Q: What does harmonic transition-state theory on rev-vdW-DF2 give for Mo((CH3)3CN)2(N(CH3)2)2* → Mo((CH3)3CN)2(N(CH3)2)* + N(CH3)2* on Mo(110) with 9.1 CO/nm² preadsorbed (1.75 nm² surface supercell) (remark: this method missed its lab check on clean surfaces' barriers; any barrier to entering the layer is left out; may be too fast, as any rise to the separated fragments isn't counted)?
A: The decadic logarithm of the reactive sticking coefficient at 300 °C in the absence of blocking by the layer is 0.0.

Q: What does r2SCAN+rVV10//rev-vdW-DF2 give for the reaction OH* → H* + O* on Ir(211) precovered with 9.1 O per nm² (1.09 nm² cell) (remark: the same calculation in rev-vdW-DF2 missed its lab check on clean surfaces' barriers; the layer rearranges into a lower form than its reference; the layer rearranges into a higher form than its reference, and a lower one may exist; the layer has a lower arrangement that the search missed; the search may have missed a lower arrangement of the layer)?
A: The reverse activation barrier from the separately adsorbed products is 0.75 eV.

Q: What does r2SCAN meta-GGA give for Nb_Ta in a-Ir45Ta55 (avg. over sites) (remark: a learned potential made the glass)?
A: The net atomic charge of Nb from Bader analysis is 0.77 e, the volume assigned to niobium by Bader partitioning of the charge density is 13.8 Å^3, the magnetic moment of Nb is 0 μB and the distance from Nb to its nearest neighbor is 2.64 Å.

Task: estimate the r2SCAN-D4//ωB97X-D3(BJ) result for the gas-phase abstraction Mo(PhEt)2 + CH3 → Mo(cyclo[C(CHCH3)CHCHCHCHCH])(PhEt) + CH4 (PhEt: ethylbenzene) (remark: the same calculation in ωB97M-V missed its lab check on activation energies).
Answer: enthalpy of the doublet transition state relative to the separated reactants at 298 K 26.1 kJ/mol

Q: What does r2SCAN meta-GGA give for an O atom (bonded to 3 Ga; 2.76 Å from the defect) at an O vacancy (charge 0; the missing O was bonded to 2 Ga and 1 Zn; nearest metals Zn at 1.6 Å, Ga at 1.7 Å, Ga at 2.4 Å, Ga at 3.1 Å and Ga at 3.2 Å) in a-GaZnO (Ga:Zn = 2:1) (remark: such values missed their lab check; a learned potential made the glass)?
A: The electric quadrupole coupling constant C_Q of the O-17 nucleus is 6.58 MHz and the quadrupolar asymmetry parameter ηQ is 0.33.

Task: estimate the r2SCAN-D4/SMD//B3LYP-D4 result for H3O⁺-mediated Ti–O bond hydrolysis in Ti(OH)2F–OTi(OH)3 (TiO2 cluster model) in aqueous solution (3 additional explicit water molecules, 1 M etchant, hydrolysis) (remark: this method missed its lab check; includes the metal's uptake of water; the metal may hold too few waters; forms with a further bridge, which can be much lower, were left out).
Answer: free energy of the pre-reaction complex with respect to the isolated reactants at 25 °C -28.5 kJ/mol, Gibbs free energy of activation for Ti–O bond cleavage at 25 °C relative to the separated reactants 25.9 kJ/mol and Gibbs free energy of the product complex relative to the separated reactants at 25 °C 14.0 kJ/mol

Task: estimate the r2SCAN+rVV10 result for a 3-atom Mg cluster on Ru(0001) (lowest heaped or upright form) (remark: the program warned about an electronic state; the heaped form may be barely stable, or a saddle).
Answer: min. d(Mg–Mg), intracluster 2.97 Å, shortest distance to a surface Ru atom 2.70 Å, cluster net charge from Bader analysis 1.26 e, cluster net spin magnetic moment from Hirshfeld analysis 0.0 μB and metal–support adhesion energy of the whole cluster, with the free cluster held in its adsorbed shape (positive if bound) 3.36 eV

Task: estimate the one-shot HSE06 on r2SCAN+rVV10 orbitals and geometries result for a substrate-free film of 10 cation layers cut parallel to (001) from crystalline GeO2 of the α-PbO2 structure type (Pbcn) (indices defined for lattice constants 4.3, 5.3, 4.8 Å, nothing adsorbed) (remark: not checked against measurements; the k-mesh can miss a band edge).
Answer: ionization energy averaged over both surfaces 9.94 eV and χ (mean of both faces) 5.81 eV

Task: estimate the r2SCAN meta-GGA result for an added Pt atom in hexagonal molybdenum monocarbide (No. 187) (in a C site, the original C pushed off it).
Answer: q_Bader(Pt) -0.63 e, local magnetic moment on Pt 0 μB, V_rel 21.2 Å^3, shortest Pt-C interatomic distance 2.01 Å and shortest Pt-Mo interatomic distance 2.36 Å

Task: estimate the HSE06-D3(BJ)//r2SCAN+rVV10 result for the etch step (*Ge)Ge(OH)3 + H2O(g) + NH3(g) → *GeH + Ge(OH)4(g) + NH3(g) (H2O breaking the last Ge-Ge back bond, with NH3 as the proton's relay; once the site has reacted with 2 H2O) on H/Ge(111) at a coverage of one H on every top-layer Ge atom (1.25 nm² supercell) (remark: r2SCAN+rVV10 missed its lab check on barriers).
Answer: reaction barrier measured from the adsorbed initial state 1.06 eV, saddle-point energy relative to the separated-reactant asymptote 0.08 eV and largest forward energy span between any two states of the reaction profile, including desorption 1.06 eV

Task: estimate the HSE06 ΔSCF on r2SCAN+rVV10 geometries result for a C atom (bonded to 3 H and N; one of 4 alike) of intact adsorbed SiMe2(NMe2)2 on pristine (0001) facet of β-phase Si3N4 (adsorption density 0.67 nm⁻²) (remark: its lab check passed, but had no case like this; the surface is metastable, as it has a lower form; at best metastable, as a reacted form is lower).
Answer: BE(C 1s) relative to E_vac of the surface prior to adsorption (single-line experimental calibration) 291.25 eV

Task: estimate the HISS result for phosphorus incorporated on the oxygen sublattice in beta-gallium oxide (on the O site with 4 Ga neighbours at a mean 2.01 Å, and after taking an electron on the O site with 3 Ga neighbours at a mean 1.87 Å, net spin 0 μB at charge +7 and 1 μB at charge +6) (remark: it has rearranged away from the named sites; the same atoms are lower as another defect; one charge is never the lowest (negative U); an unsure charge correction; this method missed its lab check).
Answer: charge-state transition level (6+/7+) referenced to the VBM 2.33 eV and charge-state transition level (6+/7+) under the CBM 3.06 eV

Task: estimate the r2SCAN ΔSCF result for a pair made of aluminum incorporated on the zirconium sublattice and lanthanum incorporated on the zirconium sublattice in monoclinic zirconia (No. 14) (charge -2, atom: Zr with 7 O at 2.07 to 2.33 Å, 3.3 Å from the defect) (remark: such values missed their lab check, which had only other elements).
Answer: change in zirconium 3d binding energy from its perfect-crystal value -0.68 eV, Zr 3d BE shift due to initial-state effects, relative to the perfect lattice -0.68 eV and final-state contribution to the Zr 3d core-level shift relative to the perfect crystal 0.00 eV

Q: What does RPBE on r2SCAN geometries give for Mg migration by the vacancy mechanism in Ti3SiC2 (P63/mmc) (on Si's site, paired with a vacancy of Si) (remark: not checked against measurements; activation energies built on it missed their lab check)?
A: The migration barrier within the (001) plane is 1.11 eV and the highest transition-state energy among the impurity hops, referenced to the ground-state impurity–vacancy complex is 1.11 eV.

Task: estimate the PBE0-D3(BJ)//ωB97X-D3(BJ) result for the gas-phase oxidative addition Rh(hfac)(CO)2 + SiH2Cl2 → Rh(SiH2Cl)(hfac)Cl(CO)2 (hfac: hexafluoroacetylacetonate) (remark: the same calculation in ωB97M-V missed its lab check on transition metals' reaction enthalpies; a species has a lower, rearranged form).
Answer: 298 K reaction enthalpy 46.5 kJ/mol

Q: What does HSE06 hybrid DFT give for a pair made of silicon incorporated on the aluminum sublattice and titanium incorporated on the aluminum sublattice in wurtzite aluminum nitride (No. 186) (charge 0, spin 1, about C1 symmetry, nucleus: Al with 4 N at 1.83 to 1.90 Å, 3.16 Å from the atom with the most spin)?
A: The aluminum-27 nuclear quadrupole coupling eQV_zz/h is -4.21 MHz, the electric field gradient asymmetry parameter is 0.50, the spin-up minus spin-down electron count in the atom's Voronoi cell is 0.009 electrons, the s contribution to the site's PAW-sphere spin magnetisation is 0.002 electrons, the Np↑ − Np↓ in the atom's PAW sphere is 0.003 electrons and the Nd↑ − Nd↓ in the atom's PAW sphere is 0.001 electrons.

Task: estimate the DD-PBE0 on HSE06 geometries result for a pair made of tungsten incorporated on the hafnium sublattice and zirconium incorporated on the hafnium sublattice in monoclinic hafnium oxide (charge +1, spin 1/2, about C1 symmetry, nucleus: Hf with 7 O at 2.04 to 2.28 Å, 3.41 Å from the atom with the most spin) (remark: hardly checked against measurements for such a metal; the isotropic part lacks core polarization).
Answer: ¹⁷⁷Hf Fermi contact hyperfine interaction 7.47 MHz and ¹⁷⁷Hf dipolar HFC A_dip (A∥ = A_iso + 2A_dip) 0.67 MHz

Task: estimate the r2SCAN meta-GGA result for an extra Cl atom in amorphous Mo2C (in one cell, at the highest saddle of the easiest endless path, with nearby atoms Mo 2.25, Mo 2.30, Mo 2.32, Mo 2.38, C 2.56, Mo 2.72, Mo 2.86 Å away) (remark: a learned potential made the glass).
Answer: partial charge on chlorine from Bader analysis -0.79 e, approximate V̄_Cl per atom 14.0 Å^3 and largest displacement of any host atom (here C) 1.83 Å

Q: What does ωB97M-V//r2SCAN+rVV10 give for the reaction SiH3(g) + H* → SiH4(g) (abstraction by a radical) at a surface C atom on hydrogen-covered diamond (001) with 2×1 periodicity (surface cell area 1.01 nm²) (remark: not checked against measurements)?
A: The adsorption energy before reaction, E(adsorbed) − E(separated) is -0.19 eV, the ΔE_rxn from the separated reactants to the separated products is 0.64 eV, the energy of the adsorbed products relative to the separated reactants, before desorption is 0.36 eV and the desorption energy of the volatile product is 0.29 eV.

Q: What does ωB97M-V/SMD//B3LYP-D4 give for the transition state in the aqueous cleavage of the Si-O bond of Si(CH2Cl)(CH3)2-OSiH3 (a cluster model of a silylated oxide or low-k film) by water (helped by H3PO4) (3 further explicit waters, etchant at 1 mol/L, direct path with no adduct; at this point: Si-O forms, Si-O breaks and 4 H transfers)?
A: The Si-O WBO (bond to leaving group) is 0.11, the IAO net charge q(Si) of the central atom is 1.53 e, the IAO charge on the leaving O is -0.90 e and the Wiberg index for the partially formed Si-O bond is 0.53.

Task: estimate the TASK on r2SCAN+rVV10 geometries result for (001)-oriented polar orthorhombic Hf0.5Zr0.5O2 (space group Pca2_1) between short-circuited titanium-terminated TiN(111) electrodes (8 cation planes thick, ordered alloy, rock-salt TiN strained to fit the film, abrupt single-domain model, polarization counted from cubic fluorite, with 1/6 O removed for each outermost cation at its top interface, at the bottom electrode) (remark: the same calculation in r2SCAN+rVV10 missed its lab check; a band edge is near the Fermi level in r2SCAN+rVV10, so carriers may spill into the film; electrons in the film probably pin an interface's barrier; includes any change in the interface's bonding).
Answer: n-type Schottky barrier for P away from the electrode relative to P toward it 0.55 eV

Task: estimate the HSE06 on r2SCAN geometries result for an O atom (bonded to 2 Ga and 2 Zn; to 2 Ga and 1 Zn without the defect; 2.70 Å from the defect) at an O vacancy (charge +2; the missing O was bonded to 2 Ga and 1 Zn; nearest metals Zn at 1.5 Å, Ga at 2.1 Å, Ga at 2.9 Å, Zn at 3.1 Å and Ga at 3.3 Å) in amorphous Ga-Zn oxide (Ga:Zn = 1:1) (remark: such values missed their lab check; a learned potential made the glass; includes a lasting rearrangement of the glass).
Answer: electric quadrupole coupling constant C_Q of the O-17 nucleus -3.60 MHz

Q: What does r2SCAN with HSE06 band edges give for a tungsten interstitial in cubic ordered In0.25Al0.75As (No. 215) (ordered alloy) (remark: a lower state may be missing; such peaks were too low in GaN)?
A: The peak emission energy Eem for hole capture at charge 0 (if radiative) is 0.94 eV.

Task: estimate the rev-vdW-DF2 result for atomic Cl on the Si-terminated hexagonal MoSi2(10-11) surface (1.4 Cl atoms/nm², most stable site).
Answer: lowest of the three Cl normal-mode frequencies in a rigid host 120 1/cm, ν_mid(Cl) (middle of 3 modes, fixed host) 172 1/cm and vibrational wavenumber of Cl in the frozen host (highest of its three modes) 251 1/cm

Q: What does r2SCAN+rVV10 give for a single GaSe-type AlSe layer on a single ZrS2 layer in parallel orientation and AbC BccB registry (stacking notation starts at the bottom, capitals mark anions, common in-plane lattice imposed on the layers) (remark: not checked against measurements)?
A: The energy relative to AbC AbbA stacking is 10.91 meV per unit cell, the interlayer separation measured between the facing planes of atoms is 3.255 Å, the electrostatic potential of the top vacuum region relative to the bottom one is 70.8 mV, the ω_shear (rigid layers) is 13.6 1/cm, the interlayer breathing mode of rigid layers is 33.0 1/cm and the transferred electron density Δn (bottom layer → top layer) is -2.05 ×10¹² cm⁻².

Q: What does DD-PBE0 on HSE06 geometries give for O on P's site next to interstitial H in zinc-blende GaP (F-43m) (charge +1, spin 1/2, about Cs symmetry, nucleus: Ga with 1 H at 2.19 Å and 3 P at 2.33 to 2.34 Å, with the most spin) (remark: this charge is never the stable one)?
A: The spin-up minus spin-down electron count in the atom's Voronoi cell is 0.265 electrons.

Task: estimate the harmonic transition-state theory on RPBE//rev-vdW-DF2 result for the reaction Ni(CH2CHCH2)(Cp)* + H* → Ni(Cp)* + CH3CHCH2* on Ni/Si-terminated NiSi(111) precovered with 2.6 H per nm² (1.16 nm² surface supercell) (remark: the layer rearranges into a higher form than its reference, and a lower one may exist; the path may rise further; only an estimate, as no saddle converged; may be too fast, as any rise to the separated fragments isn't counted).
Answer: base-10 logarithm of the per-site forward rate constant in s⁻¹ at 200 °C and unit coverages 5.7, base-10 logarithm of the per-site forward rate constant in s⁻¹ at 300 °C and unit coverages 6.9 and base-10 logarithm of the per-site forward rate constant in s⁻¹ at 400 °C and unit coverages 7.7

Q: What does optB88-vdW//rev-vdW-DF2 give for Ti(CH3CH(CH3)O)4 adsorbed on Si-terminated C54-TiSi2(111) precovered with 7.7 CH3 per nm² (1.82 nm² surface supercell) (remark: the same calculation in rev-vdW-DF2 missed its lab check on clean surfaces; the surface itself rearranges; an adsorbed state may be short-lived)?
A: The adsorption energy E_ads (negative = bound) is -1.15 eV.

Q: What does HISS give for Bi on Y's site in cubic Y2O3 (Ia-3) (on the Y site with 6 O neighbours at a mean 2.28 Å, net spin 1 μB at charge -1 and 0 μB at charge -2, in a metastable form at charge -2) (remark: one charge is never the lowest (negative U); the host also self-traps holes; such values missed their lab check)?
A: The vertical emission energy for radiative hole capture at charge state -2 is 3.89 eV.

Q: What does r2SCAN+rVV10 give for Zn+Sn co-substituted rocksalt GaN (cation-site fractions: 25% Zn, 25% Sn) (stress-free, Ga24Zn12Sn12N48 SQS supercell, one configuration)?
A: The effective coordination number of Ga is 5.4, the average bond distance of Ga to its bonded neighbors is 2.101 Å, the effective coordination number of Sn is 6.0, the average bond distance of Sn to its bonded neighbors is 2.178 Å, the effective coordination number of Zn is 5.7 and the average bond distance of Zn to its bonded neighbors is 2.222 Å.

Q: What does r2SCAN meta-GGA give for a Ga atom (neighbours O at 1.83, 1.83, 1.86 and 1.92 Å; nearest metal Ga at 2.74 Å; 2.32 Å from the defect) at an O vacancy (charge +2; the missing O was bonded to 2 Ga and 1 Zn; nearest metals Ga at 2.3 Å, Zn at 2.4 Å, Ga at 2.6 Å, Ga at 3.5 Å and Ga at 3.6 Å) in amorphous multicomponent oxide with In, Ga and Zn cations in a mole ratio of 1:4:1 (remark: not checked against measurements; a learned potential made the glass; without the cell's charged background, about 0.2 eV higher per unit of positive charge; with the core hole its sign may differ)?
A: The Ga 1s XPS binding energy shift (initial-state approximation) referenced to the mean of all Ga sites in the defect-free film is 0.41 eV and the initial-state contribution to the Ga 1s binding energy shift, referenced to the same atom with no defect present is 0.82 eV.

Q: What does DFT (PBEsol) give for a single W adatom on Pt(111) with a quarter monolayer of I (remark: the same calculation in r2SCAN+rVV10 missed its lab check on metal adatoms; the added element's arrangement is assumed)?
A: The adsorption energy referenced to the isolated gas-phase atom (negative if bound) is -7.987 eV.